Simulation summary

Formula	Case	Functional	Remark	Peak cross-section of the O K-edge absorption (1st of 2 peaks) [Mb]	Peak cross-section of the O K-edge absorption (2nd of 2 peaks) [Mb]
amorphous InGaZnO4 of low density (5.24 g/cm³)	O atom (of a hydroxyl; neighbours In at 2.14 Å (which has 5 O), In at 2.16 Å (5 O), Zn at 2.26 Å (5 O); H at 0.984 Å; 0.98 Å from the defect) at interstitial H (charge +1; as a hydroxyl; nearest metals In at 2.6 Å, Zn at 2.6 Å, Ga at 2.7 Å, In at 2.8 Å and Zn at 2.8 Å), 1 eV broadening, energy scale calibrated to ZnO's measured peak	LAK with a full core hole on r2SCAN geometries	not checked against measurements; a learned potential made the glass	1.13	1.08
amorphous 3:1:2 indium-gallium-zinc oxide	O atom (of a hydroxyl; neighbours In at 2.20 Å (which has 6 O), In at 2.23 Å (6 O), In at 2.27 Å (5 O); H at 0.999 Å; 1.0 Å from the defect) at interstitial H (charge +1; as a hydroxyl; nearest metals In at 2.6 Å, In at 2.6 Å, In at 2.7 Å, Ga at 2.8 Å and Ga at 2.9 Å), 1 eV broadening, energies calibrated against the measured ZnO peak	r2SCAN with half a core hole	not checked against measurements; a learned potential made the glass	0.63	1.76